Calculated properties

[HSE06 at r2SCAN's lattice] zinc-blende GaAs [F-43m], Be on Ga's site next to interstitial H, charge 0, C3v symmetry: bond length H-As (at the defect, 64-site cell, one k-point) = 1.530 Å, bond length Be-H (at the defect, 64-site cell, one k-point) = 1.731 Å